{"compound": "amorphous form of InGaZnO₄", "system": "Zn atom (bonded to 3 O; 3.54 Å from the defect) at an O vacancy (charge 0; the missing O was bonded to 2 Ga and 1 Zn; nearest metals Ga at 1.3 Å, Zn at 1.9 Å, Ga at 2.5 Å, Ga at 3.1 Å and Zn at 3.4 Å)", "method": "DFT (r2SCAN)", "remark": "not checked against measurements; a learned potential made the glass; with the core hole its sign may differ", "initial-state Zn 1s binding-energy shift (relative to its element's mean in the defect-free film) [eV]": 0.72, "initial-state Zn 1s binding-energy shift (relative to the same atom without the defect) [eV]": -0.08}